Calculated properties

We ran HSE06 on AuSrAs (space group P-6m2) ((0001)-plane biaxial strain: +2.4%) and found that its computed electronic band gap is 0.00 eV. We ran PBEsol on RhBaO6I (space group P312) (at a pressure of 5 GPa) (remark: doubtful: two programs disagree under PBEsol) and found that its computed electronic band gap is 1.04 eV.